DFT results

HfZrCl8 in P2
functional: r2SCAN+rVV10
shear modulus of elasticity: 8 GPa
modulus of elasticity in tension: 20 GPa

Ag3 Ga1 In8 in P422, no. 89
functional: r2SCAN meta-GGA
shear modulus of elasticity: 16 GPa
modulus of elasticity in tension: 43 GPa

Al3 Cu5 Ga2 O10 in R3̄m, no. 166
functional: r2SCAN meta-GGA
shear modulus of elasticity: 78 GPa
modulus of elasticity in tension: 205 GPa

Ge2 N2 Te1 in Cmc2₁, no. 36
functional: r2SCAN meta-GGA
shear modulus of elasticity: 42 GPa
modulus of elasticity in tension: 105 GPa

Cu1 Pd5 Zn3 in P3̄1m, no. 162
functional: r2SCAN meta-GGA
shear modulus of elasticity: 35 GPa
modulus of elasticity in tension: 99 GPa

Ni3ZnSi2 in P6/mmm
functional: r2SCAN meta-GGA
shear modulus of elasticity: 92 GPa
modulus of elasticity in tension: 233 GPa

matlockite-type bismuth oxyiodide
functional: r2SCAN meta-GGA
shear modulus of elasticity: 16 GPa
modulus of elasticity in tension: 40 GPa

B4 Mg3 O1 in P3̄m1, no. 164
functional: r2SCAN meta-GGA
shear modulus of elasticity: 125 GPa
modulus of elasticity in tension: 296 GPa